Computed values

compound, space group, system, functional, result
Hf₃InN₄, Pm-3m, "neutral V_Hf center, 64 atoms per supercell, pure elements as reference", r2SCAN, formation energy 0.84 eV
SnPb₃Te₄, Pm-3m, -, SevenNet-l3i5 (machine-learned potential), shear modulus (Hill average) 21.76 GPa; Young's modulus (Hill average) 55.00 GPa; highest zone-centre vibration of the computed cell 68.22 cm⁻¹; Poisson's ratio (Hill average) 0.264; longitudinal speed of sound in a polycrystal 3.017 km/s; transverse speed of sound in a polycrystal 1.709 km/s